Compound & Symmetry & Case & Theory & Remark & Result \\
\hline
monoclinic HfO2 & P21/c & Lu on Hf's site next to Nb on Hf's site, charge +1, spin 1/2, about C1 symmetry, nucleus: Hf with 7 O at 2.03 to 2.29 Å, 2.14 Å from the atom with the most spin & DD-PBE0 on HSE06 geometries & - & N↑ − N↓ in the atom's Voronoi cell -0.014 electrons \\
Si-I & - & Bi_Si-Au_Si associate, charge +1, spin 3/2, about C3v symmetry, nucleus: Si with 4 Si at 2.35 to 2.36 Å, 5.92 Å from the atom with the most spin, mean of 6 alike & r2SCAN on HSE06 geometries & the ground state is unsure & N↑ − N↓ in the atom's Voronoi cell 0.033 electrons \\
3C-SiC & F-43m, No. 216 & Ni_Si, 3C polytype, charge -1, spin 3/2, about Td symmetry, nucleus: Si with 4 C at 1.88 to 1.89 Å, 6.16 Å from the atom with the most spin, mean of 12 alike & hybrid DFT (HSE06) & - & N↑ − N↓ in the atom's Voronoi cell 0.002 electrons; spin-up minus spin-down p occupation in the atom's PAW sphere 0.001 electrons \\